{"compound": "Ta2N", "space_group": "P-31m", "system": "vacancy-assisted Os migration, substitutional on the Ta site, paired with a Ta vacancy, chemical potentials limited by the elemental phases or spontaneous vacancy formation, competing compounds neglected", "method": "optB86b-vdW on r2SCAN geometries", "remark": "the same calculation in r2SCAN missed its lab check; diffusion in real samples may be far faster", "E_a for diffusion, equilibrium c_v, Ta-rich [eV]": 5.41, "E_a for diffusion, equilibrium c_v, N-rich [eV]": 3.86}
{"compound": "bare Ni(111) surface", "system": "ordered monolayer of the sulfonic acid C8H18O3S (R-SO3H → RSO3* + ½ H2, R = octyl), packing density 4.81 molecules/nm², 1 per supercell", "method": "r2SCAN+rVV10 on rev-vdW-DF2 geometries", "remark": "not checked against measurements; uncertain by about 0.2 μB", "change in slab spin moment due to the molecular overlayer (ferromagnetic state) [μB per molecule]": 0.1}
{"compound": "WSi2N4 homobilayer, layers parallel, sliding from AbBcBbA BcCaCcB into AbBcBbA CaAbAaC stacking", "system": "compressive normal stress of 4 GPa across the layers, letters run bottom to top, capital letters denote anions", "method": "optB86b-vdW", "remark": "the same calculation in r2SCAN+rVV10 missed its lab check", "width of a shear domain wall in the Frenkel–Kontorova model [nm]": 5.01}
{"compound": "one V atom on free-standing monolayer GaS with one S vacancy in the upper face", "method": "rev-vdW-DF2 on r2SCAN+rVV10 geometries", "remark": "not checked against measurements", "energy barrier for passing through the monolayer from its lowest-energy site [eV]": 2.76}
{"compound": "gaseous PH(NEt2)2⁺", "system": "doublet, cation of: bis(diethylamino)phosphine", "method": "ωB97X-D3(BJ)", "P–H distance (center to ligand) [Å]": 1.415, "distance from the P centre to the nearest ligand N atom [Å]": 1.618, "longest P(center)–N(ligand) distance [Å]": 1.657, "smallest angle subtended at phosphorus by its hydrogen and nitrogen neighbours [degrees]": 99, "maximum bond angle θ(H-P-N) [degrees]": 111, "angle N-P-N [degrees]": 111}
{"compound": "clean Co(0001) surface", "system": "surface Co atom (bonded to 9 Co, and to O of the adsorbate; 0.1 Å above the adsorbate-free surface's top heavy atom) beside reacted WOCl4 (split into Cl3OW (on Co) and Cl (on Co)), adsorbed at a surface density of 1.19 × 10¹⁴ per cm²", "method": "PBEsol ΔSCF on r2SCAN+rVV10 geometries", "remark": "its lab check passed, but had no case like this; other products may be lower; about the mean of a spin-split line", "binding energy offset of the cobalt 2p3/2 photoemission peak from the substrate's own peak [eV]": -0.10}
{"compound": "SiHI2 on Si-terminated C54 TiSi2(111) with 8.8 preadsorbed Si atoms per nm²", "system": "supercell area of 1.36 nm²", "method": "RPBE//rev-vdW-DF2", "remark": "the same calculation in rev-vdW-DF2 missed its lab check on clean surfaces", "formation energy E_f with respect to gaseous HI, SiH4 and H2 [eV]": -1.39, "shift in adsorption energy vs. the clean surface (positive if weaker) [eV]": 0.08}
{"compound": "ZnMgO2", "space_group": "Pmc21", "system": "substitutional In on the Mg site (InMg), ordered alloy", "method": "DD-RSH-CAM", "remark": "a lower state may be missing; a charge may not be stable; the host's gap may be too wide; this method missed its lab check", "(−/0) acceptor level above the valence band [eV]": 5.67, "(−/0) acceptor level below the conduction band [eV]": 0.06}
{"compound": "In-Ga-O in the amorphous phase (In:Ga at. ratio 1:2)", "system": "O atom (neighbours Ga at 1.88 Å (which has 5 O), In at 2.16 Å (5 O), In at 2.20 Å (5 O), Ga at 2.20 Å (5 O); 1.39 Å from the defect) at an O vacancy (charge 0; the missing O was bonded to 2 In and 2 Ga; nearest metals In at 1.8 Å, Ga at 2.1 Å, Ga at 2.1 Å, In at 2.6 Å and Ga at 3.3 Å)", "method": "r2SCAN ΔSCF", "remark": "not checked against measurements; a learned potential made the glass", "E_B(O 1s) − ⟨E_B(O 1s, defect-free film)⟩ [eV]": 0.20}
{"compound": "bare wurtzite ZnO(10-10)", "system": "C atom (in C3H9Si; bonded to 3 H and Si; C-Si 1.88 Å) of reacted SiMe3Cl (split into C3H9Si (on O) and Cl (on Zn)), coverage 0.75 per nm²", "method": "r2SCAN on r2SCAN+rVV10 geometries", "remark": "other products may be lower", "ground-state Bader charge of C [e]": -0.75, "Bader atomic charge q(C) in the core-hole final state, hole charge counted [e]": -1.40, "core-hole-induced increase in the adsorbate's Bader electron count (overestimates CT)": 0.14}
{"compound": "Ti(NMe2)4 adsorbed on Ge(100)-(2×1), with one H on each dimer atom", "system": "not dissociated, surface concentration 0.78E14 cm-2", "method": "r2SCAN+rVV10", "remark": "not checked against measurements", "E_ad (negative values indicate attraction to the surface) [eV]": -0.66}
{"compound": "tetragonal TiSrO3", "space_group": "I4/mcm", "system": "substitutional Au on the Ti site (AuTi), N↑ − N↓ equivalent to 1 μB at q = -2 and 0 μB at q = -3", "method": "HISS", "remark": "one charge is never the lowest (negative U); depends on the cell's size; may include a distortion of the host itself; this method missed its lab check", "(3−/2−) triple acceptor level above the valence band [eV]": 2.88, "(3−/2−) triple acceptor level below the conduction band [eV]": 1.17}